First-principles data

Task: estimate the HSE06 result for a vacancy of O next to a vacancy of O in rutile GeO2 in P42/mnm (in its lowest form at each charge) (remark: not checked against measurements).
Answer: transition level above valence band (+2/+1) 3.03 eV, pressure coefficient of the transition level's height above the valence band (+2/+1) 15 meV/GPa and pressure coefficient of the transition level's depth below the conduction band (+2/+1) 38 meV/GPa

Task: estimate the rev-vdW-DF2 result for an adlayer of Me-amd on Sc/Si-terminated ScSi(010) (axes c < a < b) (1.6 nm² cell, Me-amd: N,N'-dimethylacetamidinate) (remark: a forced packing, past saturation).
Answer: work function (4.4 per nm²) 2.86 eV and mean Bader charge per adsorbate (4.4 per nm²) -0.70 e

Task: estimate the r2SCAN result for W on In's site next to interstitial H in InGaZnO4 in P2/m (with its cations ordered, on the In site with 6 O neighbours at a mean 2.19 Å, net spin 1 μB at charge +3 and 2 μB at charge +2) (remark: the pair isn't bound at some charges; such values missed their lab check).
Answer: relaxation energy (charge +3, from the geometry of charge +2) 0.81 eV, Huang Rhys factor (charge +3, from the geometry of charge +2) 18, effective phonon energy (charge +3, along the +3/+2 configuration coordinate) 38 meV, effective phonon energy (charge +2, along the +3/+2 configuration coordinate) 35 meV and emission width at 0 K (hole capture at charge +2) 0.46 eV

Task: estimate the rev-vdW-DF2 result for the band of the O-H stretch of hydrogen-bonded OH bonded to two Al (the higher in wavenumber of 2 such; one mode per cell) at the reacting site after the step O-H* + Hf(MeCp)2Me(OMe) → O-Hf(MeCp)2(OMe)* + CH4 on hydroxylated α-Al2O3(0001), with 15.3 bridging OH per nm² (1.4 nm² cell) (remark: such values missed their lab check in r2SCAN+rVV10; the product may have lower forms).
Answer: harmonic wavenumber 3555 cm-1

Task: estimate the ωB97X-D3(BJ) result for gaseous AlH(NHMe)⁺ (singlet, cation of: hydrido(methylamido)aluminium).
Answer: Al-H distance (center to ligand) 1.544 Å, Al-N distance 1.710 Å and H-Al-N angle 178 degrees

Q: What does r2SCAN+rVV10 give for copper(100)?
A: The work function is 4.6 eV.

Q: What does rev-vdW-DF2//r2SCAN+rVV10 give for the reaction RuCp2 → Ru(C5H5)* + C5H5* (RuCp2 = bis(cyclopentadienyl)ruthenium) on ruthenium (0001) surface with an ordered (2×2) oxygen adlayer in hcp hollows at 1/4 monolayer coverage (in-plane cell area 1.01 nm²) (remark: r2SCAN+rVV10 missed its lab check on barriers; the saddle covers only part of the step)?
A: The activation barrier (from the adsorbed state) is 0.89 eV and the transition-state energy (relative to the separated reactants) is 0.02 eV.

Q: What does PBEsol give for a rock-salt MgO supercell with 4 of its 16 Mg atoms replaced by Be (single SQS, (111) film under -2% biaxial strain, space group P1) (remark: not checked against measurements; for one orientation of the dopants)?
A: The strain energy relative to the stress-free cell is 13.2 meV per formula unit and the mean in-plane stress (positive if tensile) is -5.1 GPa.

Q: What does B2GP-PLYP-D3(BJ)//ωB97X-D3(BJ) give for the gas-phase electron-impact dissociative ionization e + GeCl₃(NSi₂H₆) → GeCl₂(NSi₂H₆)⁺ + Cl + 2e (remark: not checked against measurements)?
A: The thermochemical threshold energy at 0 K is 11.35 eV.

Task: estimate the HSE06-D3(BJ)//r2SCAN+rVV10 result for the reaction O-[C4H12NSi]* + MoO2Br2 → O-MoOBr2(O[C4H12NSi])* at a full inhibitor layer of bis(dimethylamino)dimethylsilane (bound by SiMe2(NMe2)2 + H* → SiC4H12N* + C2H7N; 2.1 per nm²), less one molecule per cell, on amorphous SiO₂ with 4.1 OH/nm² (in-plane cell area 1.45 nm²) (remark: not checked against measurements; one patch of a glass that a learned potential made; the reference layer relaxed to a lower form; the slab has a lower form).
Answer: reaction energy (from the separated reactants to the adsorbed products) -0.61 eV

Q: What does binary-encounter-Bethe (BEB) theory on Hartree-Fock orbitals with an ωB97M-V threshold give for gaseous Zn(NCO)2 (name: bis(isocyanato)zinc) (remark: not checked against measurements)?
A: The peak total electron-impact ionization cross section is 10.5 Å² and the electron energy at the peak of the ionization cross section is 98 eV.

Task: estimate the HSE06 at r2SCAN's lattice result for a C–H defect pair (C_Si–Hᵢ) in diamond cubic elemental silicon (charge +1, C3v symmetry, local vibrational mode: the 2nd highest of 4, a bend or wag of H across its bond to C, 2-fold degenerate).
Answer: harmonic wavenumber (64-site cell) 874 cm-1

Q: What does r2SCAN give for an O atom (bonded to 1 In, 1 Ga and 3 Zn; to 1 Ga and 3 Zn without the defect; 3.02 Å from the defect) at an O vacancy (charge 0; the missing O was bonded to 1 In, 2 Ga and 1 Zn; nearest metals In at 1.7 Å, Ga at 2.0 Å, Zn at 2.1 Å, Ga at 2.2 Å and In at 3.7 Å) in amorphous oxide with a metal composition of In:Ga:Zn = 3:1:2 (remark: not checked against measurements; a learned potential made the glass; it may ionize in a larger cell; with the core hole its sign may differ)?
A: The initial-state O 1s binding-energy shift (relative to its element's mean in the defect-free film) is -0.37 eV and the initial-state O 1s binding-energy shift (relative to the same atom without the defect) is 0.31 eV.

Task: estimate the PBEsol result for anatase-phase TiO₂ in which germanium replaces 4 of the titanium atoms in 8 formula units (single quasirandom supercell with P2221 symmetry at zero stress, a ≤ b along the ideal anatase axes) (remark: not checked against measurements).
Answer: lattice constant a 3.728 Å, lattice constant b 3.728 Å, lattice constant c 9.475 Å and volume per formula unit 32.91 Å³

Q: What does rev-vdW-DF2 give for solid Ru(cod)(C7H7F) (C7H7F has SMILES Cc1ccc(F)cc1) (molecular crystal in P21/c with Z = 4 in the primitive cell, ordered approximant of a disordered structure) (remark: this method missed its lab check on differences between like compounds; this functional's sublimation energies depend on the pseudopotentials)?
A: The static sublimation energy (no vibrations) is 111.0 kJ/mol, the sublimation enthalpy at 298 K (estimated as the static energy minus 2RT) is 106.1 kJ/mol, the energy to separate the crystal into unrelaxed molecules is 112.7 kJ/mol and the energy change of a free molecule on relaxing from its shape in the crystal is -1.7 kJ/mol.

Q: What does rev-vdW-DF2 give for the reaction Me-amd* → CH3NC(CH2)NCH3* + H* on Si-terminated NiSi2(111) (Me-amd: N,N'-dimethylacetamidinate) (remark: this method missed its lab check)?
A: The activation barrier from the adsorbed reactant is 1.00 eV.